Crystal, Symmetry, System, Theory, Remark, Result
amorphous oxide of In and Zn in the atomic ratio 1:1, -, "Zn atom (bonded to 4 O at 1.90 to 2.03 Å) (the higher in coupling of 2 such), pristine, quenched model 5", LAK on r²SCAN geometries, such values missed their lab check; a learned potential made the glass, C_Q(⁶⁷Zn) 23.8 MHz
an O vacancy near the interface of GeO2 on Ge(001), -, "0.6 Å into the amorphous GeO2 from interface 1, total charge 0, reaction: among the atoms of Ge-Ge + NH3, a step that breaks N-H and forms Ge-H", r²SCAN+rVV10, one path at one site in one model; an end point may not be fully relaxed; the path dips below its start; not checked against measurements, reaction energy 0.05 eV
AlTi2C, P63/mmc, Pt atom occupying an Al lattice site (Pt_Al), r²SCAN, not checked against measurements, dissolution energy of Pt with elemental bulk Pt and Al as reference states -0.23 eV
wurtzite GaN, P63mc, "defect pair of a Li atom occupying a Ga lattice site and a P atom occupying a N lattice site (Li_Ga–P_N), charge +1, spin 1/2, about C1 symmetry, nucleus: N with 1 Li at 1.88 Å and 3 Ga at 1.89 to 1.91 Å, 2.94 Å from the atom with the most spin, mean of 2 alike", PBEsol on HSE06 geometries, this charge is never the stable one, ¹⁴N Fermi contact hyperfine constant 10.7 MHz; nitrogen-14 anisotropic hyperfine parameter (A∥ − a)/2 4.44 MHz; quadrupolar coupling constant C_Q for nitrogen-14 -1.55 MHz; spin-up minus spin-down electron count in the atom's Voronoi cell 0.092 electrons